First-principles data

compound  symmetry  functional  remark  net magnetization [μB per atom]
AgAu$_2$TaTe$_4$  P$\bar{4}$2m  r²SCAN+rVV10  -  0.00
Ca$_2$Sb$_2$O$_5$  P2$_1$/m  DFT (r2SCAN)  -  0.00
KBa$_3$InAs$_2$Te$_2$  P2/m  r²SCAN+rVV10  -  0.00
Ni$_2$TaSi  P6$_3$/mmc  DFT-PBEsol  -  0.00
TaMnB  Pnma  DFT (r2SCAN)  -  0.00
BiIn7Ga16N24  Pm  hybrid DFT (HSE06)  -  0.00
Mn$_2$GeS$_4$  I$\bar{4}$  DFT (r2SCAN)  -  0.00
TiCu$_4$In$_5$  Cmmm  DFT (r2SCAN)  -  0.00
CuAl2-type Zr$_2$Fe  -  DFT (r2SCAN)  -  0.52
CuPO$_3$  I$\bar{4}$  hybrid DFT (HSE06)  -  0.00
Sr$_3$Al$_2$N$_4$  Pnna  DFT (r2SCAN)  -  0.00
LiAgF$_4$  P2$_1$/c  r²SCAN+rVV10  -  0.00
bixbyite indium sesquioxide  -  r²SCAN+U  -  0.00
ScNi3  P41212  DFT (r2SCAN)  -  0.14
LaRhAl$_2$  Cmcm  DFT (r2SCAN)  -  0.00
ZnV$_3$O$_6$  R3  DFT (r2SCAN)  -  0.50
Hf$_3$Os$_2$InBi  I4/mmm  DFT (r2SCAN)  -  0.00
Nb3F7  I4/mmm  r²SCAN+rVV10  -  0.00
ZnInGaO$_4$ (indium gallium zinc oxide)  P2/m  r²SCAN+rVV10  -  0.00
ZnBe$_4$O$_5$  Cmc2$_1$  HSEsol  -  0.00
KHf$_7$TaC$_2$N$_8$  Pm  DFT (r2SCAN)  -  0.00
ZnBeO$_2$  Pca2$_1$  hybrid DFT (HSE06)  -  0.00
Y$_4$ThN$_5$  R$\bar{3}$m  DFT (r2SCAN)  -  0.00
Y6N5  C2/m  r²SCAN+rVV10  -  0.00
Rh$_8$Zn$_6$Te  P4/mmm  DFT (r2SCAN)  -  0.00
Ir$_2$Be$_2$Zn  I4/mmm  DFT (r2SCAN)  -  0.00
BaNH (barium imide)  Pnna  hybrid DFT (HSE06)  -  0.00
Cs$_4$Hg$_2$Br$_3$  P4/mmm  r²SCAN+rVV10  -  0.00
Zr2Ni3Si4  Cmce  DFT (r2SCAN)  -  0.00
Ba$_2$Sc$_8$Mg$_6$Zr$_8$PdC$_{11}$  R$\bar{3}$m  DFT (r2SCAN)  the magnetic order is undecided  0.03
NbBaF6  R-3m, #166  DFT (r2SCAN)  the magnetic order is undecided  0.12
Fe$_2$Pt$_3$Al  P2$_1$/m  DFT (r2SCAN)  -  1.18